Relaxed structures from a DFT study of SiH3SiH2 adsorbed on Si-terminated Mo3Si(110) precovered with 4.4 Cl per nm²

They can include metastable forms and reference structures, such as a clean host or a free molecule. Learned potentials proposed many of the starting structures, and made any amorphous part.

A slab (Cl6H5Mo48Si26), relaxed in rev-vdW-DF2 with the first 32 atoms held:
85
Lattice="11.9807 0 0 -3.9936 11.2955 0 0 0 22.5" pbc="T T F"
Si 5.99 0 6
Si 9.984 1.412 6
Si 1.997 2.824 6
Si 5.99 4.236 6
Si -1.997 5.648 6
Si 1.997 7.06 6
Si 5.99 8.472 6
Si -1.997 9.884 6
Mo 0.499 0.706 6.865
Mo 3.494 0.706 6.865
Mo -0.499 3.53 6.865
Mo 8.486 3.53 6.865
Mo 4.493 6.354 6.865
Mo 7.488 6.354 6.865
Mo 0.499 9.178 6.865
Mo 3.494 9.178 6.865
Mo 7.987 0.706 7.729
Mo 5.99 2.118 7.729
Mo 3.994 3.53 7.729
Mo 1.997 4.942 7.729
Mo 0 6.354 7.729
Mo -1.997 7.766 7.729
Mo 7.987 9.178 7.729
Mo 5.99 10.589 7.729
Mo 1.498 2.118 8.594
Mo 10.483 2.118 8.594
Mo 6.489 4.942 8.594
Mo 9.485 4.942 8.594
Mo 2.496 7.766 8.594
Mo 5.491 7.766 8.594
Mo -1.498 10.589 8.594
Mo 1.498 10.589 8.594
Si 4.005 1.409 9.425
Si 7.979 2.813 9.434
Si 0.015 4.255 9.45
Si 4.008 5.631 9.423
Si 7.985 7.068 9.429
Si -0.018 8.477 9.428
Si 3.988 9.882 9.434
Si -3.992 11.294 9.438
Mo 9.433 0.625 10.319
Mo 2.566 3.6 10.321
Mo 1.453 6.298 10.335
Mo -1.434 6.426 10.319
Mo -2.59 9.123 10.337
Mo 6.53 9.279 10.332
Mo 6.559 0.775 10.37
Mo 5.446 3.399 10.367
Mo 0.007 2.126 11.095
Mo 9.983 3.548 11.137
Mo 7.991 4.931 11.121
Mo 5.999 6.352 11.083
Mo 3.982 7.764 11.128
Mo 2.001 9.15 11.107
Mo -0.007 10.594 11.1
Mo 1.999 0.72 11.164
Mo 3.582 5.127 12.021
Mo -0.363 7.902 12.043
Mo 0.419 4.891 12.129
Mo 8.335 7.602 12.081
Mo 4.308 1.883 12.225
Mo 4.48 10.484 12.246
Mo 7.606 2.238 12.287
Mo 7.561 10.698 12.286
Si 10.03 1.443 12.624
Si 1.976 2.867 12.683
Si 6.032 4.22 12.684
Si -1.919 5.68 12.706
Si 6.009 8.456 12.654
Si -2.042 9.883 12.697
Si 1.946 11.21 12.675
Si 1.985 7.047 12.859
H 7.404 2.217 14.089
H 7.671 10.513 14.089
Si 7.579 0.509 14.198
Cl 4.861 5.025 14.354
Cl 8.864 6.503 14.411
Cl -0.918 9.073 14.4
Si 5.989 10.584 14.397
Cl 1.035 3.66 14.49
Cl 4.179 1.803 14.613
Cl 2.33 7.534 14.903
H 9.975 0.546 15.25
H 6.025 9.471 15.407
H 7.369 0.488 15.672

A slab (Cl6H5Mo48Si26), relaxed in rev-vdW-DF2 with the first 32 atoms held:
85
Lattice="11.9807 0 0 -3.9936 11.2955 0 0 0 22.5" pbc="T T F"
Si 5.99 0 6
Si 9.984 1.412 6
Si 1.997 2.824 6
Si 5.99 4.236 6
Si -1.997 5.648 6
Si 1.997 7.06 6
Si 5.99 8.472 6
Si -1.997 9.884 6
Mo 0.499 0.706 6.865
Mo 3.494 0.706 6.865
Mo -0.499 3.53 6.865
Mo 8.486 3.53 6.865
Mo 4.493 6.354 6.865
Mo 7.488 6.354 6.865
Mo 0.499 9.178 6.865
Mo 3.494 9.178 6.865
Mo 7.987 0.706 7.729
Mo 5.99 2.118 7.729
Mo 3.994 3.53 7.729
Mo 1.997 4.942 7.729
Mo 0 6.354 7.729
Mo -1.997 7.766 7.729
Mo 7.987 9.178 7.729
Mo 5.99 10.589 7.729
Mo 1.498 2.118 8.594
Mo 10.483 2.118 8.594
Mo 6.489 4.942 8.594
Mo 9.485 4.942 8.594
Mo 2.496 7.766 8.594
Mo 5.491 7.766 8.594
Mo -1.498 10.589 8.594
Mo 1.498 10.589 8.594
Si 0.013 0.002 9.441
Si 4.008 1.415 9.422
Si 7.975 2.82 9.44
Si 0.015 4.258 9.445
Si 4.013 5.632 9.43
Si 7.984 7.069 9.432
Si -0.025 8.482 9.42
Si 3.99 9.883 9.434
Mo 9.435 0.626 10.312
Mo 2.56 3.605 10.303
Mo 1.461 6.29 10.335
Mo -1.453 6.449 10.328
Mo 6.536 9.277 10.323
Mo 6.561 0.778 10.363
Mo 5.453 3.417 10.368
Mo -2.602 9.104 10.369
Mo 0.018 2.137 11.12
Mo 9.988 3.543 11.092
Mo 5.996 6.362 11.104
Mo 3.971 7.757 11.114
Mo 1.999 9.151 11.102
Mo -0.004 10.605 11.09
Mo 2.01 0.738 11.159
Mo 7.993 4.95 11.165
Mo -0.344 7.929 12.023
Mo 0.475 4.868 12.115
Mo 3.567 5.108 12.066
Mo 4.315 1.888 12.212
Mo 8.289 7.533 12.244
Mo 4.474 10.498 12.248
Mo 7.601 2.243 12.286
Mo 7.56 10.719 12.265
Si 10.017 1.461 12.616
Si 5.956 8.476 12.627
Si 2.016 2.951 12.672
Si 6.016 4.212 12.702
Si -1.979 5.655 12.669
Si -2.035 9.912 12.687
Si 1.948 11.217 12.664
Si 1.993 7.053 12.861
H 7.412 2.233 14.091
H 7.683 10.522 14.066
Si 7.583 0.522 14.193
Cl 4.888 5.03 14.386
Cl -0.885 9.059 14.35
Si 6 10.591 14.382
Cl -0.921 5.067 14.473
Cl 4.173 1.787 14.608
Cl 8.262 7.366 14.625
Cl 2.329 7.56 14.899
H 9.965 0.555 15.231
H 6.037 9.485 15.393
H 7.353 0.494 15.663

A slab (Cl6H5Mo48Si26), relaxed in rev-vdW-DF2 with the first 32 atoms held:
85
Lattice="11.9807 0 0 -3.9936 11.2955 0 0 0 22.5" pbc="T T F"
Si 5.99 0 6
Si 9.984 1.412 6
Si 1.997 2.824 6
Si 5.99 4.236 6
Si -1.997 5.648 6
Si 1.997 7.06 6
Si 5.99 8.472 6
Si -1.997 9.884 6
Mo 0.499 0.706 6.865
Mo 3.494 0.706 6.865
Mo -0.499 3.53 6.865
Mo 8.486 3.53 6.865
Mo 4.493 6.354 6.865
Mo 7.488 6.354 6.865
Mo 0.499 9.178 6.865
Mo 3.494 9.178 6.865
Mo 7.987 0.706 7.729
Mo 5.99 2.118 7.729
Mo 3.994 3.53 7.729
Mo 1.997 4.942 7.729
Mo 0 6.354 7.729
Mo -1.997 7.766 7.729
Mo 7.987 9.178 7.729
Mo 5.99 10.589 7.729
Mo 1.498 2.118 8.594
Mo 10.483 2.118 8.594
Mo 6.489 4.942 8.594
Mo 9.485 4.942 8.594
Mo 2.496 7.766 8.594
Mo 5.491 7.766 8.594
Mo -1.498 10.589 8.594
Mo 1.498 10.589 8.594
Si 4.002 1.398 9.442
Si 7.974 2.809 9.435
Si 0.012 4.247 9.43
Si 3.992 5.64 9.437
Si 7.984 7.077 9.45
Si -0.003 8.466 9.426
Si 3.989 9.874 9.437
Si 7.977 11.291 9.418
Mo 9.421 0.618 10.31
Mo 5.456 3.428 10.331
Mo 2.55 3.611 10.338
Mo 1.466 6.267 10.334
Mo -1.464 6.447 10.312
Mo -2.561 9.112 10.336
Mo 6.514 9.282 10.347
Mo 6.551 0.767 10.38
Mo 1.976 0.681 11.12
Mo 0.011 2.116 11.112
Mo 9.977 3.555 11.092
Mo 5.991 6.346 11.084
Mo 2.005 9.175 11.094
Mo -0.047 10.561 11.131
Mo 7.983 4.941 11.16
Mo 3.99 7.768 11.165
Mo -0.421 7.928 12.047
Mo 4.389 1.948 12.074
Mo 0.412 4.769 12.099
Mo 3.585 5.134 12.112
Mo 8.422 7.617 12.119
Mo 7.554 10.755 12.186
Mo 7.586 2.253 12.282
Mo 4.49 10.507 12.303
Si 9.989 1.484 12.583
Si 1.976 2.872 12.694
Si 5.994 4.213 12.695
Si -1.978 5.71 12.697
Si 1.976 7.027 12.715
Si 5.985 8.434 12.691
Si 1.906 11.231 12.693
Si -2.026 9.85 12.847
H 7.645 10.594 14.01
H 7.502 2.208 14.11
Si 7.53 0.52 14.215
Cl 3.175 2.115 14.397
Cl -0.828 4.892 14.432
Cl 4.825 4.962 14.431
Cl 7.227 7.641 14.425
Cl 0.84 7.845 14.428
Si 6.023 10.806 14.38
Cl -1.731 10.111 14.942
H 10.018 0.859 15.09
H 6.049 9.84 15.521
H 7.318 0.508 15.692

A slab (Cl6H5Mo48Si26), relaxed in rev-vdW-DF2 with the first 32 atoms held:
85
Lattice="11.9807 0 0 -3.9936 11.2955 0 0 0 22.5" pbc="T T F"
Si 5.99 0 6
Si 9.984 1.412 6
Si 1.997 2.824 6
Si 5.99 4.236 6
Si -1.997 5.648 6
Si 1.997 7.06 6
Si 5.99 8.472 6
Si -1.997 9.884 6
Mo 0.499 0.706 6.865
Mo 3.494 0.706 6.865
Mo -0.499 3.53 6.865
Mo 8.486 3.53 6.865
Mo 4.493 6.354 6.865
Mo 7.488 6.354 6.865
Mo 0.499 9.178 6.865
Mo 3.494 9.178 6.865
Mo 7.987 0.706 7.729
Mo 5.99 2.118 7.729
Mo 3.994 3.53 7.729
Mo 1.997 4.942 7.729
Mo 0 6.354 7.729
Mo -1.997 7.766 7.729
Mo 7.987 9.178 7.729
Mo 5.99 10.589 7.729
Mo 1.498 2.118 8.594
Mo 10.483 2.118 8.594
Mo 6.489 4.942 8.594
Mo 9.485 4.942 8.594
Mo 2.496 7.766 8.594
Mo 5.491 7.766 8.594
Mo -1.498 10.589 8.594
Mo 1.498 10.589 8.594
Si 11.973 0.004 9.441
Si 7.983 2.829 9.414
Si 0.008 4.24 9.433
Si 3.998 5.643 9.439
Si 7.989 7.069 9.437
Si -0.014 8.47 9.432
Si 3.988 9.894 9.431
Si 4.007 1.422 9.452
Mo 9.408 0.629 10.335
Mo 6.536 0.797 10.335
Mo 2.575 3.592 10.312
Mo 1.44 6.276 10.313
Mo -1.454 6.439 10.326
Mo -2.561 9.108 10.333
Mo 6.542 9.273 10.331
Mo 5.437 3.465 10.377
Mo 0.003 2.123 11.118
Mo 9.989 3.537 11.113
Mo 7.992 4.939 11.132
Mo 5.988 6.378 11.107
Mo 3.988 7.77 11.114
Mo 1.985 9.16 11.105
Mo -0.003 10.602 11.134
Mo 2 0.709 11.163
Mo 0.398 4.798 12.069
Mo 3.575 5.081 12.087
Mo 8.382 7.59 12.1
Mo -0.382 7.914 12.092
Mo 4.388 10.396 12.091
Mo 7.61 10.747 12.109
Mo 7.612 2.249 12.16
Mo 4.426 1.954 12.33
Si 9.962 1.426 12.684
Si 1.984 2.894 12.695
Si 5.959 4.325 12.727
Si -1.99 5.707 12.707
Si 1.923 7.037 12.699
Si 5.991 8.514 12.702
Si -2.058 9.858 12.708
Si 1.975 11.257 12.681
H 7.681 2.009 13.956
Si 6.05 2.479 14.145
H 1.711 2.474 14.427
Cl 10.938 0.514 14.475
Cl -0.809 4.94 14.464
Cl 3.043 6.213 14.465
Cl 7.202 7.806 14.462
Cl -0.957 8.957 14.458
Cl 3.169 10.526 14.452
Si 3.249 2.014 14.614
H 2.992 0.665 15.206
H 6.139 2.41 15.632
H 3.564 3.009 15.687

A slab (Cl6H5Mo48Si26), relaxed in rev-vdW-DF2 with the first 32 atoms held:
85
Lattice="11.9807 0 0 -3.9936 11.2955 0 0 0 22.5" pbc="T T F"
Si 5.99 0 6
Si 9.984 1.412 6
Si 1.997 2.824 6
Si 5.99 4.236 6
Si -1.997 5.648 6
Si 1.997 7.06 6
Si 5.99 8.472 6
Si -1.997 9.884 6
Mo 0.499 0.706 6.865
Mo 3.494 0.706 6.865
Mo -0.499 3.53 6.865
Mo 8.486 3.53 6.865
Mo 4.493 6.354 6.865
Mo 7.488 6.354 6.865
Mo 0.499 9.178 6.865
Mo 3.494 9.178 6.865
Mo 7.987 0.706 7.729
Mo 5.99 2.118 7.729
Mo 3.994 3.53 7.729
Mo 1.997 4.942 7.729
Mo 0 6.354 7.729
Mo -1.997 7.766 7.729
Mo 7.987 9.178 7.729
Mo 5.99 10.589 7.729
Mo 1.498 2.118 8.594
Mo 10.483 2.118 8.594
Mo 6.489 4.942 8.594
Mo 9.485 4.942 8.594
Mo 2.496 7.766 8.594
Mo 5.491 7.766 8.594
Mo -1.498 10.589 8.594
Mo 1.498 10.589 8.594
Si 4 1.411 9.441
Si 7.984 2.817 9.445
Si 0.001 4.238 9.443
Si 3.978 5.645 9.429
Si 7.99 7.061 9.433
Si 3.999 9.874 9.44
Si -3.99 11.289 9.434
Si -0.004 8.485 9.453
Mo 9.438 0.622 10.321
Mo 6.554 0.777 10.338
Mo 5.454 3.448 10.316
Mo 2.54 3.621 10.33
Mo 1.429 6.286 10.32
Mo -1.456 6.437 10.314
Mo -2.516 9.07 10.343
Mo 6.539 9.277 10.33
Mo 1.999 0.718 11.087
Mo 9.984 3.531 11.098
Mo 5.992 6.343 11.075
Mo 3.986 7.744 11.141
Mo 2.007 9.143 11.105
Mo -0.015 2.109 11.151
Mo 7.993 4.943 11.16
Mo 0.014 10.607 11.167
Mo 4.417 2.018 12.089
Mo 7.589 2.309 12.148
Mo 0.413 4.772 12.13
Mo 3.588 5.12 12.095
Mo 8.391 7.552 12.1
Mo 7.57 10.794 12.089
Mo 4.413 10.402 12.225
Mo -0.396 7.905 12.306
Si 6.037 0.123 12.688
Si 9.931 1.358 12.713
Si 1.983 2.86 12.693
Si 5.974 4.199 12.707
Si -1.943 5.697 12.729
Si 1.932 6.941 12.704
Si 5.978 8.464 12.662
Si -2.022 9.85 12.678
Si 0.487 9.764 13.711
H -0.545 7.617 13.994
H 4.641 10.375 14.008
Cl 3.153 2.139 14.431
Cl 4.819 5.044 14.434
Cl 7.157 7.764 14.405
Si 2.956 9.986 14.399
Cl -3.208 10.61 14.403
Cl 8.735 2.144 14.49
Cl -0.818 4.818 14.47
H 3.07 8.516 14.695
H -0.244 10.547 14.77
H 3.031 10.776 15.667

A slab (Cl6Mo48Si24), relaxed in rev-vdW-DF2 with the first 32 atoms held:
78
Lattice="11.9807 0 0 -3.9936 11.2955 0 0 0 22.5" pbc="T T F"
Si 5.99 0 6
Si 9.984 1.412 6
Si 1.997 2.824 6
Si 5.99 4.236 6
Si -1.997 5.648 6
Si 1.997 7.06 6
Si 5.99 8.472 6
Si -1.997 9.884 6
Mo 0.499 0.706 6.865
Mo 3.494 0.706 6.865
Mo -0.499 3.53 6.865
Mo 8.486 3.53 6.865
Mo 4.493 6.354 6.865
Mo 7.488 6.354 6.865
Mo 0.499 9.178 6.865
Mo 3.494 9.178 6.865
Mo 7.987 0.706 7.729
Mo 5.99 2.118 7.729
Mo 3.994 3.53 7.729
Mo 1.997 4.942 7.729
Mo 0 6.354 7.729
Mo -1.997 7.766 7.729
Mo 7.987 9.178 7.729
Mo 5.99 10.589 7.729
Mo 1.498 2.118 8.594
Mo 10.483 2.118 8.594
Mo 6.489 4.942 8.594
Mo 9.485 4.942 8.594
Mo 2.496 7.766 8.594
Mo 5.491 7.766 8.594
Mo -1.498 10.589 8.594
Mo 1.498 10.589 8.594
Si 0.013 0.005 9.434
Si 3.988 1.421 9.43
Si 7.987 2.84 9.431
Si 4.009 5.643 9.431
Si 7.996 7.057 9.433
Si -0.001 8.479 9.439
Si 3.984 9.877 9.432
Si 0.005 4.242 9.473
Mo 9.425 0.616 10.311
Mo 6.532 0.806 10.306
Mo 2.552 3.601 10.331
Mo 1.457 6.3 10.338
Mo -1.431 6.418 10.332
Mo -2.55 9.104 10.329
Mo 6.559 9.26 10.312
Mo 5.411 3.43 10.361
Mo -0.02 2.093 11.121
Mo 7.988 4.931 11.13
Mo 6.01 6.378 11.103
Mo 4.004 7.787 11.139
Mo 2.015 9.182 11.134
Mo 0.029 10.623 11.117
Mo 1.998 0.702 11.172
Mo 9.972 3.509 11.163
Mo 3.589 5.135 12.025
Mo -0.346 7.905 12.046
Mo 7.537 2.186 12.089
Mo 0.424 4.887 12.132
Mo 8.368 7.635 12.081
Mo 4.472 10.539 12.113
Mo 7.548 10.64 12.12
Mo 4.322 1.878 12.239
Si 6.081 0.026 12.671
Si 9.952 1.335 12.686
Si 1.978 2.843 12.682
Si 6.017 4.216 12.681
Si -1.92 5.651 12.713
Si 6.035 8.532 12.692
Si -2.038 9.859 12.705
Si 1.992 7.046 12.864
Cl 4.786 5.014 14.343
Cl 8.898 6.503 14.409
Cl -0.839 9.053 14.38
Cl 1.064 3.678 14.479
Cl 4.257 1.734 14.618
Cl 2.319 7.493 14.91
